Relaxed structures from a DFT study of Cu on Ga's site at the perfect screw dislocation in GaAs (F-43m)

They can include metastable forms and reference structures, such as a clean host or a free molecule. Learned potentials proposed many of the starting structures, and made any amorphous part.

The defect in the dipole's cell (As288CuGa287), relaxed in r2SCAN:
576
Lattice="21.2493 -19.6576 2.0034 20.655 19.6576 -2.0062 0 0 16.0337" pbc="T T T"
Ga 30.1 10.233 -0.972
As 13.842 9.334 -0.752
As 27.769 9.47 -0.756
Ga 13.827 6.885 -0.677
As 25.457 6.193 -0.563
Ga 16.177 10.127 -0.554
Ga 23.067 10.251 -0.587
As 16.178 12.599 -0.554
Ga 25.425 13.556 -0.598
As 18.5 6.144 -0.499
Ga 20.793 7.041 -0.484
As 20.752 9.496 -0.486
As 23.12 12.717 -0.506
Ga 18.532 3.692 -0.359
Ga 18.501 13.416 -0.444
As 18.453 15.897 -0.314
Ga 20.742 16.773 -0.295
Ga 40.733 0.394 0.026
As 20.664 19.229 -0.028
Ga 5.788 0.483 0.113
Ga 29.997 0.557 0.298
As 25.701 -3.649 0.39
Ga 14.121 -2.954 0.382
As 5.684 2.924 0.387
Ga 35.981 3.6 0.435
Ga 28.018 -2.806 0.473
As 33.673 2.728 0.605
Ga 7.999 3.697 0.621
As 11.853 -3.883 0.693
As 8.004 6.163 0.735
As 30.409 -6.947 0.839
Ga 11.81 -6.299 0.773
Ga 31.283 6.955 0.905
As 10.335 9.399 0.982
As 31.289 9.413 0.981
As 9.459 -6.969 1.118
Ga 10.325 6.938 1.063
Ga 32.723 -6.157 1.202
As 28.936 6.257 1.214
Ga 12.673 10.162 1.208
As 32.704 -3.67 1.296
As 12.715 2.775 1.329
Ga 28.95 3.836 1.293
Ga 26.587 10.28 1.288
As 14.996 6.075 1.369
Ga 24.282 7.02 1.445
As 17.414 9.383 1.415
As 24.265 9.472 1.414
As 26.613 12.743 1.361
Ga 15.006 13.426 1.428
Ga 7.041 -2.767 1.527
Ga 15.016 3.627 1.52
As 21.967 6.194 1.52
Ga 17.288 6.956 1.472
Cu 19.625 10.208 1.467
As 19.683 12.578 1.525
Ga 21.919 13.52 1.516
As 4.743 -3.639 1.583
Ga 35.04 -2.939 1.588
As 26.66 2.913 1.578
As 10.707 -0.572 1.66
As 19.705 2.865 1.679
Ga 22 3.733 1.668
As 21.912 15.979 1.682
As 34.893 -0.491 1.908
Ga 12.939 0.365 1.919
Ga 26.608 0.446 1.898
As 17.501 -0.447 2.024
As 24.339 -0.387 1.985
Ga 2.285 0.436 2.005
Ga 19.792 0.415 1.972
Ga 37.22 0.362 2.01
As 6.956 -0.331 2.097
As 20.007 -16.81 2.296
Ga 22.309 -15.954 2.31
As 22.197 -3.685 2.289
Ga 17.569 -2.899 2.277
Ga 24.498 -2.829 2.328
As 22.282 -13.498 2.448
As 19.922 -6.985 2.445
Ga 22.232 -6.14 2.449
As 15.269 -3.75 2.404
As 37.171 2.806 2.392
Ga 4.532 3.732 2.409
Ga 17.624 -12.747 2.495
Ga 24.593 -12.66 2.52
As 17.619 -10.286 2.546
As 24.592 -10.2 2.549
Ga 19.932 -9.444 2.495
Ga 15.279 -6.205 2.541
As 15.31 -13.59 2.594
As 26.913 -6.9 2.607
As 29.27 -3.626 2.612
Ga 10.608 -2.917 2.612
Ga 26.906 -9.357 2.681
As 9.169 3.013 2.723
Ga 32.477 3.635 2.744
Ga 12.964 -9.478 2.76
As 12.969 -7.028 2.773
Ga 29.247 -6.097 2.785
As 32.475 6.101 2.835
Ga 30.032 0.606 2.905
Ga 30.103 10.248 3.036
Ga 9.073 0.608 3.068
As 11.514 6.105 3.137
As 33.932 -7.042 3.197
Ga 8.284 -6.102 3.187
Ga 11.518 3.639 3.229
As 30.127 3.01 3.251
Ga 13.832 6.915 3.331
Ga 27.771 7.015 3.273
As 13.836 9.373 3.263
As 27.774 9.47 3.261
As 8.313 -3.63 3.362
Ga 31.572 -2.917 3.36
As 25.456 6.198 3.44
As 20.743 9.482 3.417
Ga 16.182 10.146 3.364
Ga 23.059 10.246 3.443
As 16.172 12.616 3.437
Ga 25.421 13.549 3.405
As 18.494 6.128 3.485
Ga 20.789 7.03 3.513
As 23.115 12.711 3.491
Ga 18.5 13.441 3.494
As 36.23 -3.771 3.57
Ga 3.552 -2.828 3.647
As 16.214 2.813 3.582
Ga 18.521 3.675 3.648
Ga 25.483 3.746 3.563
Ga 38.533 -2.926 3.698
As 23.178 2.904 3.685
As 18.438 15.915 3.685
Ga 20.73 16.787 3.715
As 27.911 -0.331 3.878
As 38.46 -0.467 3.953
As 3.39 -0.388 3.993
As 20.958 -0.415 3.998
Ga 16.261 0.377 3.969
Ga 40.749 0.396 4.003
Ga 23.233 0.452 3.97
As 20.638 19.239 3.998
As 13.934 -0.482 4.07
Ga 5.656 0.444 4.078
Ga 33.903 0.363 4.058
As 23.479 -16.771 4.29
Ga 18.825 -16.004 4.331
As 18.737 -3.722 4.295
Ga 21.036 -2.866 4.266
As 31.668 -0.571 4.313
Ga 18.761 -6.178 4.443
As 25.693 -3.633 4.393
Ga 14.076 -2.926 4.39
Ga 27.997 -2.766 4.448
As 5.708 2.912 4.398
As 18.8 -13.545 4.478
As 25.758 -13.471 4.531
Ga 21.112 -12.698 4.461
As 21.105 -10.239 4.501
Ga 23.419 -9.397 4.537
As 16.453 -7.021 4.53
As 23.412 -6.937 4.477
Ga 35.984 3.627 4.459
Ga 14.144 -12.766 4.643
Ga 16.456 -9.477 4.567
Ga 25.728 -6.094 4.566
As 33.68 2.78 4.644
Ga 28.072 -12.651 4.701
As 14.145 -10.313 4.713
As 28.075 -10.198 4.707
As 11.744 -3.663 4.679
Ga 7.995 3.836 4.682
Ga 11.757 -6.149 4.774
As 7.983 6.258 4.759
Ga 30.404 -9.423 4.935
As 30.416 -6.968 4.851
Ga 31.279 6.938 4.905
As 10.339 9.413 4.992
As 31.285 9.399 4.98
As 9.45 -6.946 5.134
Ga 10.33 6.955 5.071
Ga 32.774 -6.305 5.194
As 28.957 6.164 5.233
Ga 12.672 10.177 5.247
As 32.811 -3.888 5.278
Ga 26.596 10.291 5.292
As 12.717 2.734 5.368
Ga 28.955 3.699 5.351
As 15.01 6.074 5.374
As 17.334 9.377 5.418
As 24.285 9.457 5.419
As 26.601 12.743 5.372
Ga 15.004 13.427 5.434
Ga 7.061 -2.809 5.502
Ga 15.024 3.612 5.535
As 21.971 6.174 5.517
Ga 17.329 6.922 5.475
Ga 24.283 7.003 5.453
Ga 19.67 10.19 5.469
As 19.633 12.66 5.527
Ga 21.939 13.511 5.516
As 4.75 -3.653 5.584
Ga 35.084 -2.967 5.589
As 26.638 2.928 5.584
Ga 9.04 0.558 5.675
As 19.705 2.858 5.682
Ga 22.004 3.719 5.666
As 21.914 15.972 5.68
As 35.142 -0.515 5.935
Ga 19.776 0.409 5.948
Ga 26.742 0.489 5.86
As 17.496 -0.458 5.971
As 6.833 -0.387 6.027
As 24.436 -0.372 5.986
Ga 37.383 0.368 6.02
Ga 12.848 0.33 6.133
Ga 2.278 0.439 6.052
As 20.007 -16.811 6.299
Ga 22.308 -15.961 6.313
As 22.21 -3.676 6.305
Ga 17.559 -2.906 6.271
Ga 24.513 -2.816 6.343
As 15.261 -3.76 6.385
As 37.196 2.805 6.392
Ga 4.529 3.732 6.392
As 22.285 -13.503 6.454
Ga 17.628 -12.735 6.506
Ga 24.595 -12.66 6.529
Ga 19.936 -9.436 6.507
As 19.929 -6.978 6.458
Ga 15.276 -6.215 6.535
Ga 22.24 -6.133 6.46
As 15.316 -13.571 6.614
As 17.624 -10.277 6.559
As 24.588 -10.204 6.557
As 26.902 -6.923 6.609
As 29.226 -3.651 6.589
Ga 12.958 -9.484 6.733
Ga 26.907 -9.382 6.683
As 12.959 -7.029 6.72
As 9.168 2.871 6.655
Ga 29.225 -6.11 6.781
Ga 10.609 -3.016 6.826
Ga 32.434 3.64 6.785
As 32.458 6.105 6.85
As 31.65 -0.594 6.906
Ga 30.105 10.232 7.042
As 10.695 -0.59 7.083
As 11.505 6.102 7.138
Ga 8.267 -6.108 7.208
Ga 31.568 -3.02 7.162
Ga 11.477 3.641 7.205
Ga 27.768 7.021 7.246
As 33.925 -7.028 7.263
As 30.123 2.871 7.334
Ga 13.839 6.887 7.337
As 13.846 9.34 7.267
As 27.775 9.467 7.254
As 8.273 -3.65 7.403
As 25.46 6.186 7.446
Ga 16.165 10.167 7.408
Ga 23.125 10.257 7.443
Ga 25.428 13.556 7.42
As 18.51 6.127 7.507
Ga 20.822 6.967 7.527
As 20.814 9.419 7.495
As 16.161 12.625 7.452
As 23.115 12.717 7.505
Ga 18.472 13.466 7.535
As 36.225 -3.773 7.602
Ga 3.56 -2.827 7.647
As 16.239 2.818 7.599
Ga 25.478 3.732 7.599
Ga 38.524 -2.922 7.714
As 23.171 2.895 7.69
Ga 18.537 3.678 7.656
As 18.444 15.923 7.693
Ga 20.742 16.779 7.719
Ga 33.806 0.322 7.857
Ga 23.226 0.445 7.942
As 38.454 -0.47 8.021
As 3.487 -0.381 8.006
As 20.931 -0.413 7.991
As 27.785 -0.385 7.964
Ga 16.425 0.384 7.971
Ga 40.732 0.399 8.044
As 20.664 19.231 7.988
As 14.185 -0.504 8.057
Ga 5.789 0.484 8.13
As 23.472 -16.766 8.303
Ga 18.837 -15.992 8.34
As 18.722 -3.717 8.3
Ga 21.023 -2.863 8.269
Ga 29.996 0.557 8.315
As 25.7 -3.648 8.406
Ga 14.121 -2.954 8.4
As 5.686 2.925 8.404
As 18.808 -13.538 8.484
As 25.761 -13.468 8.543
Ga 21.117 -12.695 8.467
As 21.108 -10.239 8.509
Ga 23.42 -9.398 8.547
As 16.44 -7.014 8.539
As 23.412 -6.941 8.488
Ga 18.751 -6.174 8.45
Ga 28.017 -2.806 8.489
Ga 35.979 3.603 8.45
Ga 16.446 -9.473 8.576
Ga 25.727 -6.104 8.575
As 33.673 2.729 8.621
Ga 8.002 3.698 8.638
Ga 14.129 -12.75 8.656
Ga 28.069 -12.628 8.746
As 14.125 -10.286 8.721
As 28.076 -10.178 8.732
As 11.853 -3.883 8.71
Ga 11.811 -6.298 8.79
As 8.007 6.165 8.751
Ga 30.412 -9.41 8.948
As 30.41 -6.945 8.854
Ga 31.285 6.954 8.922
As 10.336 9.401 8.999
As 31.293 9.412 8.996
As 9.46 -6.97 9.134
Ga 10.329 6.94 9.081
Ga 32.724 -6.153 9.212
As 28.938 6.255 9.23
Ga 12.671 10.168 9.226
As 32.703 -3.667 9.31
As 12.724 2.785 9.347
Ga 28.951 3.834 9.31
Ga 26.618 10.279 9.304
As 15.016 6.092 9.389
As 17.324 9.378 9.438
As 24.302 9.456 9.431
As 26.617 12.742 9.377
Ga 14.991 13.438 9.444
Ga 7.04 -2.768 9.544
Ga 15.028 3.636 9.536
As 21.991 6.155 9.54
Ga 17.333 6.924 9.489
Ga 24.301 7 9.462
Ga 19.639 10.213 9.486
As 19.627 12.669 9.54
Ga 21.937 13.508 9.535
As 4.74 -3.64 9.6
Ga 35.04 -2.936 9.597
As 26.66 2.911 9.594
As 10.71 -0.567 9.676
As 19.708 2.855 9.697
Ga 22.01 3.704 9.683
As 21.901 15.963 9.696
As 34.893 -0.49 9.922
Ga 12.943 0.371 9.934
Ga 26.608 0.443 9.916
As 17.501 -0.45 10.041
As 24.338 -0.385 10.003
Ga 2.284 0.438 10.022
Ga 19.793 0.41 9.988
Ga 37.219 0.366 10.023
As 6.956 -0.332 10.113
As 20.007 -16.807 10.313
Ga 22.309 -15.952 10.327
As 22.196 -3.684 10.307
Ga 17.569 -2.901 10.293
Ga 24.497 -2.828 10.346
As 15.269 -3.751 10.421
As 37.17 2.809 10.407
Ga 4.532 3.733 10.425
As 22.282 -13.496 10.465
Ga 17.623 -12.745 10.511
Ga 24.593 -12.658 10.537
Ga 19.932 -9.443 10.512
As 19.923 -6.985 10.461
Ga 22.232 -6.139 10.466
As 15.309 -13.588 10.61
As 17.619 -10.286 10.562
As 24.593 -10.198 10.566
As 26.914 -6.898 10.624
Ga 15.279 -6.206 10.557
As 29.271 -3.624 10.628
Ga 10.61 -2.914 10.629
Ga 26.907 -9.355 10.699
As 9.173 3.013 10.739
Ga 12.967 -9.479 10.776
As 12.97 -7.029 10.79
Ga 29.249 -6.094 10.802
Ga 32.478 3.634 10.761
Ga 30.033 0.606 10.921
As 32.476 6.1 10.853
Ga 9.074 0.608 11.085
Ga 30.113 10.247 11.053
As 33.925 -7.037 11.215
Ga 8.289 -6.101 11.203
Ga 11.521 3.642 11.247
As 11.52 6.108 11.152
As 30.128 3.01 11.268
Ga 27.779 7.013 11.291
As 13.832 9.376 11.282
As 27.787 9.468 11.282
As 8.314 -3.629 11.379
Ga 31.572 -2.916 11.378
Ga 13.84 6.916 11.353
Ga 16.158 10.178 11.433
Ga 25.426 13.545 11.422
As 18.501 6.117 11.518
As 25.465 6.193 11.463
Ga 20.814 6.961 11.532
As 20.811 9.412 11.475
Ga 23.123 10.247 11.451
As 16.15 12.637 11.464
As 23.115 12.706 11.513
As 36.226 -3.763 11.586
As 16.215 2.813 11.601
Ga 25.486 3.74 11.584
Ga 18.464 13.472 11.555
Ga 38.526 -2.914 11.713
Ga 3.544 -2.836 11.664
As 23.18 2.902 11.712
Ga 18.525 3.665 11.665
As 18.431 15.93 11.705
Ga 20.73 16.784 11.735
As 27.912 -0.33 11.896
As 38.458 -0.46 11.967
As 3.386 -0.395 12.009
As 20.958 -0.414 12.018
Ga 16.261 0.376 11.984
Ga 40.749 0.399 12.019
Ga 23.234 0.451 11.993
As 20.637 19.236 12.012
As 13.934 -0.481 12.086
Ga 5.652 0.439 12.093
Ga 33.903 0.361 12.076
As 23.479 -16.77 12.307
Ga 18.825 -16.001 12.348
As 18.737 -3.722 12.312
Ga 21.036 -2.865 12.284
As 31.666 -0.57 12.334
As 25.693 -3.63 12.411
Ga 14.077 -2.925 12.406
As 5.706 2.908 12.413
As 18.8 -13.543 12.494
As 25.759 -13.47 12.547
Ga 21.111 -12.696 12.478
As 21.105 -10.237 12.518
As 16.454 -7.021 12.547
As 23.413 -6.935 12.494
Ga 18.761 -6.178 12.46
Ga 27.999 -2.765 12.467
Ga 35.985 3.624 12.476
Ga 16.456 -9.477 12.584
Ga 23.419 -9.395 12.555
Ga 25.729 -6.092 12.585
Ga 14.145 -12.767 12.661
Ga 28.072 -12.651 12.717
As 14.146 -10.313 12.731
As 28.075 -10.198 12.723
As 11.744 -3.663 12.695
As 33.681 2.778 12.663
Ga 7.993 3.834 12.697
Ga 11.759 -6.148 12.79
As 7.982 6.256 12.774
As 30.416 -6.968 12.869
Ga 31.281 6.939 12.923
Ga 30.402 -9.423 12.953
As 10.335 9.411 13.008
As 31.287 9.4 13.002
Ga 10.328 6.954 13.086
As 9.453 -6.946 13.151
Ga 32.773 -6.305 13.219
As 32.811 -3.888 13.298
As 28.96 6.165 13.254
Ga 12.666 10.173 13.271
Ga 26.601 10.29 13.309
As 12.716 2.735 13.385
Ga 28.957 3.7 13.369
As 15.009 6.075 13.394
As 17.329 9.38 13.447
As 24.293 9.457 13.442
As 26.603 12.742 13.389
Ga 7.059 -2.812 13.518
Ga 17.325 6.925 13.501
Ga 24.287 7.003 13.473
Ga 19.666 10.186 13.497
As 19.636 12.657 13.541
Ga 15 13.422 13.482
Ga 21.943 13.508 13.546
As 4.746 -3.657 13.6
Ga 35.083 -2.97 13.611
As 26.64 2.929 13.606
Ga 15.023 3.613 13.552
As 21.973 6.181 13.559
Ga 9.036 0.554 13.691
As 19.704 2.863 13.704
Ga 22.003 3.724 13.695
As 21.915 15.97 13.697
Ga 26.744 0.49 13.88
As 17.496 -0.456 13.988
As 35.142 -0.517 13.955
As 6.829 -0.39 14.043
As 24.437 -0.369 14.009
Ga 19.775 0.411 13.967
Ga 37.384 0.361 14.039
Ga 12.847 0.33 14.15
Ga 2.276 0.437 14.068
As 20.007 -16.81 14.315
Ga 22.308 -15.959 14.329
As 22.21 -3.673 14.323
Ga 17.559 -2.905 14.287
As 15.262 -3.76 14.401
Ga 24.513 -2.814 14.363
As 37.198 2.8 14.411
Ga 4.528 3.731 14.407
As 22.285 -13.503 14.47
Ga 17.629 -12.736 14.523
Ga 24.596 -12.66 14.546
Ga 19.936 -9.436 14.524
As 19.929 -6.977 14.475
Ga 22.24 -6.132 14.478
As 15.317 -13.573 14.632
As 17.624 -10.277 14.576
As 24.588 -10.204 14.573
As 26.902 -6.923 14.626
Ga 15.276 -6.214 14.552
As 29.228 -3.652 14.607
Ga 26.907 -9.382 14.7
As 12.96 -7.029 14.737
As 9.163 2.867 14.671
Ga 12.96 -9.484 14.751
Ga 29.225 -6.11 14.8
Ga 10.609 -3.015 14.842
Ga 32.435 3.64 14.803
As 31.653 -0.596 14.928
As 32.459 6.105 14.868
As 10.694 -0.59 15.1
Ga 8.268 -6.108 15.224
Ga 31.569 -3.022 15.184
Ga 11.471 3.636 15.221
As 11.497 6.097 15.153
As 33.923 -7.031 15.287
Ga 27.765 7.025 15.265
As 8.273 -3.651 15.418
As 30.124 2.872 15.353
As 36.223 -3.777 15.629
As 16.237 2.821 15.617
Ga 25.478 3.74 15.618
Ga 38.523 -2.934 15.744
Ga 3.56 -2.828 15.666
As 23.17 2.906 15.716
Ga 33.808 0.321 15.878
As 38.456 -0.478 16.044
As 3.485 -0.382 16.021
As 20.931 -0.409 16.01
As 27.786 -0.385 15.982
Ga 16.424 0.386 15.988
Ga 23.225 0.452 15.965
As 14.185 -0.503 16.074
As 23.472 -16.768 16.319
As 18.722 -3.715 16.317
Ga 21.023 -2.861 16.287
Ga 18.837 -15.994 16.356
As 18.808 -13.54 16.502
Ga 21.117 -12.696 16.483
As 21.108 -10.239 16.526
As 23.412 -6.942 16.504
Ga 18.751 -6.173 16.468
As 25.761 -13.47 16.558
Ga 16.446 -9.473 16.594
Ga 23.42 -9.399 16.564
As 16.441 -7.013 16.557
Ga 25.727 -6.105 16.592
Ga 14.13 -12.751 16.673
As 14.126 -10.287 16.74
As 28.075 -10.179 16.749
Ga 28.069 -12.63 16.761
Ga 30.411 -9.412 16.965
